GGA-PBEsol gives Ge substituting for Al in Sr4Al6O12S [I-43m] (1 in 12) a substitution energy of 5.24 eV.
PET-OMAD-S (machine-learned potential) predicts that Bi_Mo in W2TiMoS8 [P3m1] (1 in every 4 substituted) (remark: doubtful: it includes the strain energy of another functional's geometry) has a substitution energy of 6.26 eV.
MACE-MPA-0 (machine-learned potential) predicts that Cu substituting for Mg in MgZn2S2Te [Imm2] (1 in 5) has a substitution energy of 1.78 eV.
HSE gives Be substituting for Ag in AgAlTe2 [I-42d] (1 in 10) (remark: doubtful: it includes the strain energy of another functional's geometry) a substitution energy of 1.78 eV.
optB88-vdW predicts that P_As (4-fold site) in LaIrRhAs2 [Cmme] (1 in every 12 substituted) (remark: doubtful: it includes the strain energy of another functional's geometry) has a substitution energy of -0.66 eV.
r2SCAN+SOC predicts that Cd substituting for Zn (next to 4 Mg and 8 Pt) in MgPt4Zn3 [I4/mmm] (1 in 15) (remark: doubtful: it includes the strain energy of another functional's geometry) has a substitution energy of 0.60 eV.
r²SCAN gives Ga_Ge (3-fold site) in Ca3Ag2Ge4 [C2/m] (1 in every 12 substituted) a substitution energy of -0.05 eV.
HSE gives Pt substituting for Hf in rock-salt HfC [Fm-3m] (1 in 16) a substitution energy of 5.08 eV.
WC gives Sb_Se in MgZnSeTe [R3m] (1 in every 7 substituted) (remark: doubtful: it includes the strain energy of another functional's geometry) a substitution energy of 3.19 eV.
HSE gives Pb_Sn in Cu2HgSnS4 [I-42m] (1 in every 4 substituted) (remark: doubtful: it includes the strain energy of another functional's geometry) a substitution energy of 1.17 eV.
MACE-MPA-0 (machine-learned potential) gives Ti substituting for Zr in Zr2CoZn [P4/mmm] (1 in 16) a substitution energy of -0.17 eV.
HSE gives Pb_Rh in ScZnRhO4 [Imma] (1 in every 4 substituted) (remark: doubtful: it includes the strain energy of another functional's geometry) a substitution energy of 2.02 eV.
r²SCAN predicts that O_Cl (site 1 of 2) in Rb2VF2Cl4 [C2/m] (1 in every 16 substituted) has a substitution energy of -0.36 eV.
LDA gives Se_S (site 1 of 8) in TaW2MoS8 [Cm] (1 in every 32 substituted) (remark: doubtful: it includes the strain energy of another functional's geometry) a substitution energy of 0.77 eV.
r²SCAN predicts that Pd_Au (next to 7 Ag, 3 Au and 2 Sn) in Au5Ag5Sn2 [C2/m] (1 in every 15 substituted) (remark: doubtful) has a substitution energy of -0.39 eV.
GGA-PBEsol predicts that Sb_Zr (site 1 of 4) in Zr5Te6 [P-3m1] (1 in every 15 substituted) has a substitution energy of 3.33 eV.